DFT results

crystal & case & method & remark & result \\
\hline
bare Cu(110) & reaction Ru(EtCp)2 → C14H17Ru* + H* (by C-H scission; Ru(EtCp)2 = bis(ethylcyclopentadienyl)ruthenium) at a full inhibitor layer of (dimethylamino)trimethylsilane (bound by SiMe3(NMe2) → SiC5H14N* + ½ H2; 1.9 per nm²), 1.08 nm² cell & r²SCAN+rVV10 & - & interatomic distance between the reacting carbon and hydrogen atoms at the transition state 1.85 Å; interatomic distance between the reacting hydrogen and copper atoms at the transition state 1.56 Å; interatomic distance between the reacting carbon and copper atoms at the transition state 2.16 Å \\
clean Ru(0001) & reaction [C5H6O2]H* + CoCp2 → [C5H6O2]Co(C5H5)* + CpH (CoCp2 = bis(cyclopentadienyl)cobalt) at a full inhibitor layer of acetylacetone (enol) (bound by Hacac → C5H7O2* + ½ H2; 2.5 per nm²), less one molecule per cell,, lateral cell area: 1.57 nm² & optB88-vdW//r²SCAN+rVV10 & not checked against measurements; a structure isn't fully relaxed; from a constrained structure, not a true saddle & E_TS relative to the separated reactants 1.63 eV; activation energy from the adsorbed state 2.89 eV \\